According to PBEsol ΔSCF on r²SCAN+rVV10 geometries, a surface Cu atom (bonded to 8 Cu, and to Cl of the adsorbate; level with the adsorbate-free surface's top heavy atom; one of 4 alike) beside the adsorbed product of the step SiH2Cl2 → SiH2Cl* + Cl* on bare Cu(100) surface (coverage 0.99 per nm²) (remark: its lab check passed, but had no case like this; the product may have lower forms) has a core-level Cu 2p3/2 binding energy (from the Fermi level, calibrated to one measured line) of 932.51 eV and a core-level Cu 2p3/2 binding-energy shift (relative to the substrate's own line) of -0.30 eV.